First-principles data

compound & system & theory & remark & kinetic energy of the projectile [eV] \\
\hline
α-cristobalite SiO$_2$(101), 4.9 ≡Si–OH per nm² & one impact of a neutral 25 eV Ar atom, incident along the normal, on a line that passes 0.60 Å from H 0.1 Å above the top and 1.31 Å from O 0.3 Å below the top, slab at 0 K, at the moment of the greatest force on the projectile & r2SCAN molecular dynamics & the total energy wasn't well conserved; one trajectory, not a mean & 17.27 \\